Computed values

compound  symmetry  case  functional  remark  result
Cu₂YGeSi  No. 107  -  DFT (PBEsol)  -  calculated band gap 0.0 eV
AlGaIn₂Ca  No. 119  -  r2SCAN meta-GGA  -  calculated density 4.993 g/cm^3; average nearest-neighbor distance 2.907 Å; lattice parameter along the a axis 4.557 Å; lattice parameter c 11.74 Å; average nearest-neighbor distance at the 5-coordinate In site 2.759 Å
KLuS2  R-3m  on the lattice of KInS2  SOGGA  -  lowest zone-centre optic mode frequency (negative when imaginary) 105.2 cm^-1
ordered InP₀.₄Sb₀.₆  No. 119  -  DFT (PBEsol)  -  bulk modulus K 50 GPa
Hf₂CN  No. 129  -  SevenNet-0 (machine-learned potential)  -  atomic volume 12 Å^3/atom
half-Heusler RuZrTe  -  -  AM05  -  orientationally averaged effective hole mass (harmonic average) 0.718 m0
Fe₂ErSi₂  No. 139  (001) biaxial strain, ε_∥ = +2%, ε_⊥ = 0  MS-B86bl  doubtful  calculated band gap 0.0 eV
Mg3ZnO4  Pm-3m  at 10 GPa  r2SCAN meta-GGA  -  atomic volume 9 Å^3/atom